First-principles data

* Ga₇AlTeSe₇ in P3m1, #156, at 2 GPa: r2SCAN+D3(BJ) volume 24 Å^3/atom